Calculated properties

Crystal; Case; Functional; Remark; Result
c-Si; complex of the F interstitial and a substitutional Pt dopant, charge 0, spin 1/2, about Cs symmetry, nucleus: Si with 4 Si at 2.33 to 2.36 Å, 3.86 Å from the atom with the most spin, mean of 2 alike; HSE06 hybrid DFT; sensitive to the k-mesh; "spin-up minus spin-down electron count in the atom's Voronoi cell 0.023 electrons; spin-up minus spin-down s occupation in the atom's PAW sphere 0.003 electrons; atomic p spin population ρ_p (PAW sphere) 0.009 electrons; N_d↑ − N_d↓ in the atom's PAW sphere 0.001 electrons"
the reaction CH2C(C)CH* → CH2CC* + CH* on Al-terminated RuAl(100); -; rev-vdW-DF2; not checked against measurements; energy change of the surface reaction, each species adsorbed on its own 0.21 eV
SiFI3* → SiFI2* + I* on the Si-terminated TaSi2(10-12) surface; -; harmonic transition-state theory on rev-vdW-DF2; this method missed its lab check on barriers; "log10 of the forward rate coefficient in s⁻¹ at 200 °C 11.3; log10 of the forward rate coefficient in s⁻¹ at 300 °C 11.6; log10 of the forward rate coefficient in s⁻¹ at 400 °C 11.7; log10 of the reactive sticking coefficient at 300 °C -0.6"
Si(001)–HfSiO4 interface; "O atom (bonded to 2 Si at 1.60 Å with an angle of 161°; 6.9 Å into the amorphous HfSiO4 from the interface) in a stack"; r2SCAN ΔSCF on HSE06 geometries; "atoms' shifts narrowly missed their lab check; one small model of the interface"; ΔE_B(O 1s) referenced to the average line position inside the a-HfSiO4 layer 0.91 eV